At the r²SCAN level, PbSbO2Br (No. 63) shows a mean atoms-in-molecules (AIM) basin volume for Pb of 22.1 Å^3, a mean atoms-in-molecules (AIM) basin volume for Sb of 19.1 Å^3, a mean atoms-in-molecules (AIM) basin volume for O of 13.6 Å^3 and a mean atoms-in-molecules (AIM) basin volume for Br of 32.6 Å^3.

According to r²SCAN+rVV10 shifted to the HSE06 gap, K2HfTeSe2 (Cmcm) has an index of refraction along a at a wavelength of 589 nm of 2.41, a refractive index nb at 589 nm of 2.60 and a n (E ∥ c, λ = 589 nm) of 2.99.